SrSn(PO$_{4}$)$_{2}$ (C2/c) by r2SCAN+U, at the ground state's structure -> estimated E$_{C}$ − E_5d(Ce³⁺) 0.42 eV